First-principles data

Within r²SCAN, As substituting for Te (site 1 of 4) in a sheet of Sb2STe2 (1 in 8) (remark: doubtful) is found to have a workfunction of 5.62 eV.
Y3AsS2 [Immm] was studied in PBEsol, where its θD^el equals 388.5 K.
Within PET-MAD-S 1.6 (machine-learned potential), Ag2SeS3 [Cc] is found to have a θD^el of 183.9 K.
Ga3Mn2 [P4/m] was studied in HISS, where its theoretical band-gap energy equals 0.00 eV.
Ca_Pd⁰ (site 2 of 4) in Pd9Mg2Ca [P4/mmm] (supercell size: 24 atoms) was studied in r²SCAN, where its mean radial shift ⟨Δr⟩ of the defect's first neighbours (negative if inward) equals 0.088 Å and its maximum displacement of a host atom from its unrelaxed position equals 0.238 Å.
Within r2SCAN+SOC, the (10-11) surface of PtCu6 [R-3] (12.9 Å film) is found to have a theoretical band-gap energy of 0.00 eV.
Within HSE12, v_Se⁰ (site 1 of 7) in ordered VPtS0.5Se3.5 [Pm] (supercell size: 24 atoms) is found to have a M_tot per cell of 3.996 μB and a largest local spin magnetic moment μ_spin of 1.598 μB.
Within HSE06, a Hf3Se4(001) slab [C2/m] (11.8 Å thick) (remark: doubtful: it includes the strain energy of another functional's geometry) is found to have a surface energy γ of 1.26 J m-2.
Within r²SCAN, an ordered Hf2In0.5Ga0.5N(11-20) slab [P-6m2] (6.4 Å thick) is found to have an average nearest-neighbor distance of 2.290 Å, a film thickness measured between the outermost atomic centers of 4.837 Å and a shortest interatomic distance of 2.059 Å.
an ordered SnS0.5SeTe0.5(110) slab [Imm2] (16.3 Å thick) was studied in HSE06 (remark: doubtful: it includes the strain energy of another functional's geometry), where its surface energy γ equals 0.24 J m-2.
Within PBEsol, In3MnZr [P2/m] (remark: not the ground state) is found to have an atomic volume of 20.1 A^3/atom.
Mn_V (site 3 of 3) in pentavanadium octasulfide (V5S8) [C2/m] (1/10 substitution) was studied in PBEsol, where its ΔE_sub equals 1.05 eV.
a CoMn3(110) slab [P4/mmm] (7.9 Å thick) was studied in r²SCAN, where its net magnetization equals 3.31 μB per atom.
Within TPSS, V_P⁰ (next to 4 Al) in ordered Ga0.25Al0.75P [Amm2] (supercell size: 32 atoms) is found to have a M_tot per cell of 1 μB and a largest local spin magnetic moment μ_spin of 0.072 μB.
Within PBEsol+D3, V_Cs⁰ in ordered Cs0.5K0.5MgSb [P4mm] (24-atom supercell, referenced to the pure elements) is found to have an E_f of 2.55 eV.
Within PBEsol, Sb_Hf in a sheet of TaHfS2Se2 (1/6 substitution) (remark: doubtful) is found to have a workfunction of 4.94 eV.
a NiRh2(010) slab [Pmmn] (9.2 Å thick) was studied in r2SCAN+rVV10, where its workfunction equals 5.03 eV.
Within PBEsol, V_Fe⁰ (site 3 of 3) in NiPt2Fe5 [Pbam] (32-atom supercell, referenced to the pure elements) is found to have an E_f of 1.78 eV.
an Ag8P(110) slab [I4/mmm] (12.1 Å thick) was studied in PBEsol, where its theoretical band-gap energy equals 0.00 eV.
Bi3Te4 [R-3m] was studied in HSEsol (remark: doubtful), where its density of states within about 0.2 eV of the Fermi energy equals 0.415 states/eV per atom.
Within RS-DDH, Al2Ga3ScN6 [P2] is found to have an absorption edge at α = 10 μm⁻¹ of 4.688 eV, a reflectance at 589 nm of 14.70 %, an index of refraction at 589 nm of 2.244, an extinction coefficient κ (λ = 589 nm) of 0.000, an index of refraction at 193 nm of 3.121 and an extinction coefficient κ (λ = 193 nm) of 0.834.
Within r²SCAN, Ca2CdPAs [Cmc21] is found to have a hole conductivity effective mass (directional harmonic mean) of 0.378 m₀, a Voigt–Reuss–Hill shear modulus of 32.71 GPa, a Young's modulus (Voigt–Reuss–Hill average) of 80.97 GPa, a Poisson's ratio (Hill) of 0.238, an aggregate compressional wave velocity VP of 4.875 km s⁻¹ and a transverse sound velocity vt of the polycrystalline aggregate of 2.859 km s⁻¹.
S substituting for Sb (site 3 of 3) in In6AsSb5 [P-1] (1 in 10) was studied in r2SCAN+SOC, where its density of states within about 0.4 eV of the Fermi energy equals 0.465 states/eV per atom.
I_Cl⁰ in NbSe2ICl [P-1] (supercell size: 30 atoms) was studied in HSEsol, where its theoretical largest energy gap near the Fermi level equals 1.705 eV and its theoretical energy gap between occupied and unoccupied states equals 1.705 eV.
a CsGeSbBr6(11-20) slab [P312] (7.2 Å thick) was studied in HSEsol, where its theoretical band-gap energy equals 3.53 eV.
Within LDA, a WTi2Si2(100) slab [P4/mbm] (9.7 Å thick) (remark: doubtful: it includes the strain energy of another functional's geometry) is found to have a surface energy γ of 2.98 J m-2.
Ga10RhIr3Ba2 [Cm] was studied in r²SCAN, where its density of states within about 0.4 eV of the Fermi energy equals 0.416 states/eV per atom.
Within PBEsol, V_Te⁰ (site 1 of 2) in ordered AgSn0.5Ge0.5Te2 [Fmm2] (32-atom supercell, referenced to the pure elements) is found to have an E_f of 0.33 eV.
SnAl2Sr3Ge [Imm2] was studied in HSE06, where its density of states within about 0.2 eV of the Fermi energy equals 0.234 states/eV per atom.
Within PBEsol, Al4Fe3 [C2/m] is found to have a net magnetization of 0.68 μB per atom.
V_P⁰ (site 1 of 2) in Al3PAsSb [P1] (supercell size: 48 atoms) was studied in DD-PBE0, where its theoretical largest energy gap near the Fermi level equals 0.634 eV, its theoretical energy gap between occupied and unoccupied states equals 0.634 eV, its M_tot per cell equals 1 μB and its largest local spin magnetic moment μ_spin equals 0.140 μB.
a TiSbTe(001) slab [Immm] (12.9 Å thick) was studied in HSE06, where its workfunction equals 4.87 eV.